Simulation summary

At the one-shot HSE06 on r2SCAN+rVV10 orbitals and geometries level, a Wulff-shaped particle of cubic (Fm-3m) HfO2 (bare, from bulk and surface energies alone) (remark: the same calculation in r2SCAN+rVV10 missed its lab check; rests on films that keep their phase only while their symmetry is held; rough under about 2 nm) shows an equivalent sphere diameter below which it is more stable than the monoclinic (P21/c) phase (at that phase's density) of 1.7 nm.